First-principles data

Q: What does LAK on r2SCAN geometries give for an O atom (bonded to 1 In and 2 Ga at 1.84 to 2.20 Å) in a-In-Ga-O (cation ratio In:Ga = 1:5) (defect-free, quenched sample 5) (remark: such values missed their lab check; a learned potential made the glass)?
A: The ¹⁷O NMR quadrupolar coupling parameter C_Q is 5.93 MHz.

Q: What does HSE06 on r2SCAN geometries give for an O atom (bonded to 3 Ga; 2.87 Å from the defect) at an O vacancy holding one H (charge +1; as H on metal; the missing O was bonded to 2 Ga and 2 Zn; nearest metals Zn at 1.9 Å, Ga at 1.9 Å, Zn at 2.4 Å, Ga at 2.4 Å and Zn at 3.4 Å) in a-Ga-Zn-O (cation ratio Ga:Zn = 2:1) (remark: such values missed their lab check; a learned potential made the glass)?
A: The ¹⁷O NMR quadrupolar coupling parameter C_Q is 6.14 MHz.

Task: estimate the LAK on r2SCAN geometries result for an O atom (bonded to 1 Ga and 2 Zn; 3.01 Å from the defect) at an O vacancy (charge 0; the missing O was bonded to 1 Ga and 2 Zn; nearest metals Ga at 1.5 Å, Zn at 1.5 Å, Zn at 2.1 Å, Ga at 3.2 Å and Zn at 3.4 Å) in a-Ga-Zn-O (cation ratio Ga:Zn = 1:2) (remark: such values missed their lab check; a learned potential made the glass).
Answer: ¹⁷O NMR quadrupolar coupling parameter C_Q 3.62 MHz

Q: What does LAK on r2SCAN geometries give for an O atom (bonded to 1 In, 1 Ga and 1 Zn; 2.83 Å from the defect) at an O vacancy with one H 2.3 Å away (charge -1; as H on metal; the missing O was bonded to 3 In and 1 Ga; the metals nearest to the vacant site are In at 1.9 Å, In at 1.9 Å, Ga at 2.1 Å, In at 2.6 Å and Ga at 3.6 Å) in amorphous InGaZnO4 (remark: such values missed their lab check; a learned potential made the glass; it may ionize in a larger cell; metals trap two of the electrons, and in HSE06 such forms are almost never as stable as charge +1; the sign means little, as η is near 1)?
A: The ¹⁷O NMR quadrupolar coupling parameter C_Q is -5.35 MHz.

Q: What does r²SCAN give for an O atom (bonded to 2 In and 2 Zn; 2.68 Å from the defect) at an O vacancy holding one H (charge +1; as H on metal; the missing O was bonded to 1 In and 3 Zn; nearest metals Zn at 1.8 Å, In at 2.1 Å, Zn at 2.5 Å, Zn at 2.6 Å and Zn at 2.9 Å) in a-In-Zn-O (cation ratio In:Zn = 1:3) (remark: such values missed their lab check; a learned potential made the glass)?
A: The ¹⁷O NMR quadrupolar coupling parameter C_Q is 3.97 MHz and the ηQ is 0.48.

Task: estimate the r²SCAN result for an O atom (bonded to 3 Ga; 3.05 Å from the defect) at interstitial H (charge -1; as a hydroxyl; nearest metals Ga at 2.4 Å, Ga at 2.4 Å, Ga at 2.5 Å, In at 2.6 Å and Ga at 3.1 Å) in amorphous In-Ga oxide (In:Ga = 1:2) (remark: such values missed their lab check; a learned potential made the glass; metals trap two of the electrons, and in HSE06 such forms are almost never as stable as charge +1; includes a lasting rearrangement of the glass).
Answer: ¹⁷O NMR quadrupolar coupling parameter C_Q 5.98 MHz and ηQ 0.24

Q: What does LAK on r2SCAN geometries give for an O atom (bonded to 3 In; 3.95 Å from the defect) at an O vacancy (charge +2; the missing O was bonded to 4 In; nearest metals In at 2.4 Å, In at 2.4 Å, In at 2.4 Å, In at 2.5 Å and In at 3.1 Å) in amorphous In2O3 (remark: such values missed their lab check; a learned potential made the glass)?
A: The ¹⁷O NMR quadrupolar coupling parameter C_Q is 4.11 MHz.

Q: What does LAK on r2SCAN geometries give for an O atom (bonded to 3 In and 1 Ga at 1.88 to 2.30 Å) in a-In-Ga-O (cation ratio In:Ga = 3:1) (defect-free, quenched sample 8) (remark: such values missed their lab check; a learned potential made the glass)?
A: The ¹⁷O NMR quadrupolar coupling parameter C_Q is -2.22 MHz.